First-principles data

When Pd2Zn3Al (space group C2/c) is calculated with r²SCAN, the mean Bader basin volume (Pd) is 19.0 Å³, the mean Bader basin volume (Zn) is 12.6 Å³ and the mean Bader basin volume (Al) is 8.2 Å³. We ran r2SCAN+rVV10 on F₇In₃Se (space group P3m1) and found that its bulk modulus is 18 GPa.